First-principles data

Mg3ZnO4 [Pm-3m] / PET-OMat-S+D3(BJ) (machine-learned potential) / κl,avg (300 K): 21.48 W/(m K) / Tr(κL)/3 at room temperature with zero isotopic mass variance: 22.51 W/(m K)
SrBaSSe [R3m] / DFT (PBEsol) / atomic volume: 30.7 A^3/atom
SnZrHfTe6 [P3m1, no. 156] / r2SCAN+rVV10 / lowest optical phonon frequency at Γ (imaginary shown as negative): 15.93 cm-1
A15 PtNb3 [Pm-3n, no. 223] / WC / D(E) averaged from about 0.4 eV below to about 0.4 eV above EF: 1.109 states/eV per atom
SnTi2N [R-3m, no. 166] / LAK / D(E) averaged from about 0.2 eV below to about 0.2 eV above EF: 0.758 states/eV per atom / Fermi velocity averaged over the Fermi surface: 3.743 10⁵ m/s
SnCu2La2 [Cmmm, no. 65] / r2SCAN meta-GGA (remark: without LO-TO splitting) / maximum zone-center phonon frequency (no LO-TO splitting): 158 cm-1
PtPdSr2O6 [P312, no. 149] / r2SCAN+D3(BJ) / static dielectric constant κ: 10.3
Ir3V2 [Immm, no. 71], under 12 GPa pressure / r2SCAN-L / atomic volume: 13.5 A^3/atom
CuAuCa2P2 [P-6m2, no. 187], +0.5% (10-10) biaxial strain / r2SCAN meta-GGA / atomic volume: 19.8 A^3/atom
CuLa3N3 [P4/mmm, no. 123] / HSE06 hybrid DFT / calculated energy gap: 0.00 eV
AlNaTe2 [P-4m2, no. 115] / PBEsol+D3(BJ) (remark: without LO-TO splitting) / maximum zone-center phonon frequency (no LO-TO splitting): 378 cm-1
LiSc2TaO6 [R3] / DFT (PBEsol) / stiffness matrix element C33: 167.3 GPa / stiffness matrix element C44: 56.65 GPa / polycrystalline Poisson's ratio ν (Hill average): 0.268 / polycrystalline P-wave velocity: 6.058 km/s / transverse acoustic velocity vT in polycrystalline form: 3.412 km/s / Debye temperature derived from elastic moduli: 502.2 K